Computed values

Calculations on an F atom (bonded to Ta; one of 4 alike) of intact adsorbed TaF5 on amorphous Al2O3 with 7.2 OH groups/nm² (at a coverage of 0.90/nm²) with r²SCAN ΔSCF on r²SCAN+rVV10 geometries (remark: not checked against measurements; one small patch, and a learned potential made the glass; the surface is metastable, as it has a lower form; a bond of the surface opens) yield a core-level F 1s binding-energy shift (relative to F bonded to Ta in gaseous TaF5, 1.88 Å from its heavy neighbour) of -3.03 eV, an initial-state part of the F 1s shift (relative to F bonded to Ta in gaseous TaF5, 1.88 Å from its heavy neighbour) of -1.98 eV and a final-state (screening) part of the F 1s shift (relative to F bonded to Ta in gaseous TaF5, 1.88 Å from its heavy neighbour) of -1.05 eV. With r²SCAN ΔSCF, we obtain for a pair made of a Ge-site vacancy and a F-on-O substitution in rutile GeO2 (charge -3, atom: F with 2 Ge at 1.90 to 1.91 Å, part of the defect) (remark: such values missed their lab check, which had only other elements) a core-level F 1s binding-energy shift (relative to F on O's site at charge +1) of -2.20 eV, an initial-state part of the F 1s shift (relative to F on O's site at charge +1) of -2.44 eV and a final-state (screening) part of the F 1s shift (relative to F on O's site at charge +1) of 0.24 eV. Calculations on an F atom (bonded to C, and to Hf of the surface) of intact adsorbed CF4 on bare, unpassivated (-111) surface of the monoclinic polymorph of HfO2 (at a coverage of 0.76/nm²) with HSE06 ΔSCF on r²SCAN+rVV10 geometries (remark: not checked against measurements) yield a core-level F 1s binding-energy shift (relative to F bonded to C in gaseous CF4) of -0.54 eV. Calculations on an F atom (in F3S; bonded to S; one of 3 alike) of reacted SF6 (split into F3S (on Rh) and 3 × F (on Rh)) on adsorbate-free Rh(111) (at a coverage of 1.01/nm²) with RPBE ΔSCF on r²SCAN+rVV10 geometries (remark: not checked against measurements; other products may be lower) yield a core-level F 1s binding-energy shift (relative to F bonded to S in gaseous SF6, after adding the adsorbate-free surface's work function) of -3.80 eV. Calculations on an F atom (bonded to 2 Al of the surface) of reacted WF6 (split into F5W (on Al and Ni) and F (on Al)) on clean (110) surface of NiAl (at a coverage of 1.08/nm²) with r²SCAN ΔSCF on r²SCAN+rVV10 geometries (remark: not checked against measurements; other products may be lower) yield a core-level F 1s binding-energy shift (relative to F bonded to W in gaseous WF6, after adding the adsorbate-free surface's work function) of -3.66 eV, an initial-state part of the F 1s shift (relative to F bonded to W in gaseous WF6, after adding the adsorbate-free surface's work function) of -1.05 eV and a final-state (screening) part of the F 1s shift (relative to F bonded to W in gaseous WF6, after adding the adsorbate-free surface's work function) of -2.61 eV. With PBEsol ΔSCF on r²SCAN geometries, we obtain for B on Si's site next to interstitial F in 4H-SiC in P63mc (4H polytype, charge 0, on the Si site with 4 C at 1.89 to 1.90 Å, atom: F with 1 C at 1.49 Å and 1 B at 1.52 Å, part of the defect) (remark: such values missed their lab check, which had only other elements) a core-level F 1s binding-energy shift (relative to F on C's site at charge +1) of -0.25 eV. Calculations on a pair made of F at an interstitial site and a Ge-on-Zr substitution in monoclinic ZrO2 in #14 (charge -3, atom: F with 3 Zr at 2.20 to 2.65 Å and 6 O at 2.32 to 2.75 Å, part of the defect) with PBEsol ΔSCF on r²SCAN geometries (remark: such values missed their lab check, which had only other elements) yield a core-level F 1s binding-energy shift (relative to F on O's site at charge +1) of -2.40 eV. Calculations on an F atom (bonded to C; 1.7 Å above the adsorbate-free surface's top heavy atom; one of 3 alike) of intact adsorbed hexafluoroacetylacetone (enol) on NH2- and NH-covered beta-phase Si3N4(0001) (6.0 and 6.0 per nm², respectively) (at a coverage of 0.67/nm²) with r²SCAN ΔSCF on r²SCAN+rVV10 geometries (remark: not checked against measurements; at best metastable, as a reacted form is lower) yield a core-level F 1s binding-energy shift (relative to F bonded to C in gaseous Hhfac, 1.34 Å from its heavy neighbour) of -2.72 eV, an initial-state part of the F 1s shift (relative to F bonded to C in gaseous Hhfac, 1.34 Å from its heavy neighbour) of -1.58 eV and a final-state (screening) part of the F 1s shift (relative to F bonded to C in gaseous Hhfac, 1.34 Å from its heavy neighbour) of -1.14 eV. With HSE06 ΔSCF on r²SCAN+rVV10 geometries, we obtain for an F atom (bonded to W, and to Al of the surface; one of 3 alike) of intact adsorbed WF6 on bare AlN(10-10) (coverage 1.08 per nm²) (remark: not checked against measurements; partly dissociated, with a bond stretched by over 18%; at best metastable, as a reacted form is lower; less sure, as electrons probably drifted into a level that the hole pulls down) a core-level F 1s binding-energy shift (relative to F bonded to W in gaseous WF6) of -2.45 eV. Calculations on an F atom (in F4S, which has no bond to the surface; bonded to S; one of 2 alike) of reacted SF6 (split into F4S (with no bond to the surface) and 2 × F (on Ti)) on TiN(111), with a full layer of O in the places of the next N, and H on one O in three (coverage 1.08 per nm²) with RPBE ΔSCF on r²SCAN+rVV10 geometries (remark: not checked against measurements; an idealized termination; other products may be lower; a charge-transfer final state, so the main line may lie higher) yield a core-level F 1s binding-energy shift (relative to F bonded to S in gaseous SF6, after adding the adsorbate-free surface's work function) of -3.95 eV. Calculations on an F atom (bonded to W; F-W 1.88 Å) of intact adsorbed WF6 on adsorbate-free Ru(0001) (at a coverage of 0.99/nm²) with RPBE ΔSCF on r²SCAN+rVV10 geometries (remark: not checked against measurements) yield a core-level F 1s binding-energy shift (relative to F bonded to W in gaseous WF6, after adding the adsorbate-free surface's work function) of -4.86 eV. Calculations on an F atom (bonded to Si of the surface; one of 2 alike) of reacted F2 (split into 2 × F (on Si)) on Si(111):H with a single H on every topmost Si atom (at a coverage of 0.87/nm²) with r²SCAN ΔSCF on r²SCAN+rVV10 geometries (remark: not checked against measurements; other products may be lower) yield a core-level F 1s binding-energy shift (relative to F bonded to F in gaseous F2) of -6.51 eV, an initial-state part of the F 1s shift (relative to F bonded to F in gaseous F2) of -3.40 eV and a final-state (screening) part of the F 1s shift (relative to F bonded to F in gaseous F2) of -3.11 eV. With r²SCAN ΔSCF, we obtain for a pair made of H at an interstitial site and a F-on-N substitution in α-GaN (charge +1, atom: F with 2 Ga at 1.93 to 1.94 Å, part of the defect) (remark: such values missed their lab check, which had only other elements) a core-level F 1s binding-energy shift (relative to F on N's site at charge +2) of -1.15 eV, an initial-state part of the F 1s shift (relative to F on N's site at charge +2) of -1.57 eV and a final-state (screening) part of the F 1s shift (relative to F on N's site at charge +2) of 0.42 eV. With PBEsol ΔSCF on r²SCAN+rVV10 geometries, we obtain for an F atom (bonded to B, and to Mo of the surface; one of 3 alike) of intact adsorbed BF3 on adsorbate-free Mo(110) (at a coverage of 0.89/nm²) (remark: not checked against measurements) a core-level F 1s binding-energy shift (relative to F bonded to B in gaseous BF3, after adding the adsorbate-free surface's work function) of -3.94 eV. With RPBE ΔSCF on r²SCAN+rVV10 geometries, we obtain for an F atom (in FN; bonded to N) of reacted NF3 (split into FN (on Ir) and 2 × F (on Ir)) on adsorbate-free Ir(111) (at a coverage of 0.98/nm²) (remark: not checked against measurements; other products may be lower) a core-level F 1s binding-energy shift (relative to F bonded to N in gaseous NF3, after adding the adsorbate-free surface's work function) of -5.17 eV. Calculations on an F atom (bonded to 2 W of the surface) of adsorbed atomic F on bare W(110) (coverage 0.88 per nm²) with r²SCAN ΔSCF on r²SCAN+rVV10 geometries (remark: not checked against measurements) yield a core-level F 1s binding-energy shift (relative to F bonded to H in gaseous HF, after adding the adsorbate-free surface's work function) of -5.17 eV, an initial-state part of the F 1s shift (relative to F bonded to H in gaseous HF, after adding the adsorbate-free surface's work function) of 0.51 eV and a final-state (screening) part of the F 1s shift (relative to F bonded to H in gaseous HF, after adding the adsorbate-free surface's work function) of -5.68 eV. With r²SCAN ΔSCF on r²SCAN+rVV10 geometries, we obtain for an F atom (bonded to Si of the surface) of adsorbed atomic F on pristine (010) facet of Pnma NiSi (smallest lattice constant b) (at a coverage of 0.89/nm²) (remark: not checked against measurements; the thin slab distorts; the surface is metastable, as it has a lower form) a core-level F 1s binding-energy shift (relative to F bonded to H in gaseous HF, after adding the adsorbate-free surface's work function) of -4.51 eV, an initial-state part of the F 1s shift (relative to F bonded to H in gaseous HF, after adding the adsorbate-free surface's work function) of 0.03 eV and a final-state (screening) part of the F 1s shift (relative to F bonded to H in gaseous HF, after adding the adsorbate-free surface's work function) of -4.54 eV. With r²SCAN ΔSCF on r²SCAN+rVV10 geometries, we obtain for an F atom (bonded to Si of the surface) of reacted F2 (split into F (on Si) and FHO (with OH from the slab, with no bond to the surface)) on (101)-oriented α-cristobalite SiO2 with a single-silanol surface concentration of 4.9 × 10¹⁴ cm⁻² (at a coverage of 0.61/nm²) (remark: not checked against measurements; other products may be lower) a core-level F 1s binding-energy shift (relative to F bonded to F in gaseous F2) of -4.31 eV, an initial-state part of the F 1s shift (relative to F bonded to F in gaseous F2) of -2.87 eV and a final-state (screening) part of the F 1s shift (relative to F bonded to F in gaseous F2) of -1.44 eV. Calculations on an F atom (bonded to C; one of 6 alike) of intact adsorbed hexafluorobutadiene on adsorbate-free Co(0001) (at a coverage of 1.19/nm²) with RPBE ΔSCF on r²SCAN+rVV10 geometries (remark: not checked against measurements) yield a core-level F 1s binding-energy shift (relative to F bonded to C in gaseous C4F6, 1.35 Å from its heavy neighbour, after adding the adsorbate-free surface's work function) of -2.70 eV. Calculations on an F atom (in F4W; bonded to W, and to Ru of the surface) of reacted WF6 (split into F4W (on Al and Ru) and 2 × F (on Al and Ru)) on clean (110) surface of RuAl (at a coverage of 1.00/nm²) with PBEsol ΔSCF on r²SCAN+rVV10 geometries (remark: not checked against measurements; other products may be lower) yield a core-level F 1s binding-energy shift (relative to F bonded to W in gaseous WF6, after adding the adsorbate-free surface's work function) of -3.71 eV. With PBEsol ΔSCF on r²SCAN+rVV10 geometries, we obtain for an F atom (bonded to B; one of 2 alike) of intact adsorbed BF3 on bare amorphous InGaZnO4 (coverage 0.86 per nm²) (remark: not checked against measurements; one small patch, and a learned potential made the glass) a core-level F 1s binding-energy shift (relative to F bonded to B in gaseous BF3) of -3.13 eV. Calculations on an F atom (bonded to 3 Cu of the surface) of reacted ClF (split into F (on Cu) and Cl (on Cu)) on adsorbate-free Cu(111) (at a coverage of 1.14/nm²) with RPBE ΔSCF on r²SCAN+rVV10 geometries (remark: not checked against measurements; other products may be lower) yield a core-level F 1s binding-energy shift (relative to F bonded to Cl in gaseous ClF, after adding the adsorbate-free surface's work function) of -6.64 eV. With PBEsol ΔSCF on r²SCAN+rVV10 geometries, we obtain for an F atom (bonded to Si of the surface; one of 3 alike) of reacted SF4 (split into FS (on Co and Si) and 3 × F (on Si)) on adsorbate-free CoSi2(111) cut to expose an intact Si-Co-Si sandwich layer (at a coverage of 0.91/nm²) (remark: not checked against measurements; other products may be lower) a core-level F 1s binding-energy shift (relative to F bonded to S in gaseous SF4, the mean over its unlike such atoms, after adding the adsorbate-free surface's work function) of -3.83 eV.